Simulation summary

When Hf$_{5}$VSb$_{2}$ (space group I4/mcm, no. 140) is calculated with r2SCAN, the DOS at the Fermi level (SOC included) is 0.77 per eV per atom. When Fe2Co4AlSi (space group R-3m) is calculated with r2SCAN, the imaginary part of the interband dielectric function at 0.5 eV is 21, the imaginary part of the interband dielectric function at 0.75 eV is 12, the imaginary part of the interband dielectric function at 1 eV is 4.3, the imaginary part of the interband dielectric function at 1.25 eV is 2.3, the imaginary part of the interband dielectric function at 1.5 eV is 5.2 and the imaginary part of the interband dielectric function at 2 eV is 33. When MgRhGe$_{4}$ (space group I4/mcm, no. 140) is calculated with r2SCAN, the zz component of the Mg electric-field-gradient tensor in its principal axis system is -1.79 ×10²¹ V/m², the EFG asymmetry parameter η at the Mg site is 0.00, the magnitude of the Mg quadrupole coupling constant is 8.62 MHz, the position of the highest-frequency peak in the magnesium NQR spectrum is 2.58 MHz, the zz component of the Rh electric-field-gradient tensor in its principal axis system is -2.02 ×10²¹ V/m² and the EFG asymmetry parameter η at the Rh site is 0.00. We ran r2SCAN on PdAu$_{2}$Zn (space group I4/mmm, no. 139) and found that its elastic constant C$_{11}$ is 172 GPa, its elastic constant C$_{12}$ is 150 GPa, its elastic constant C$_{13}$ is 131 GPa, its elastic constant C$_{33}$ is 177 GPa, its elastic constant C$_{44}$ is 26.3 GPa and its elastic constant C$_{66}$ is 59.0 GPa.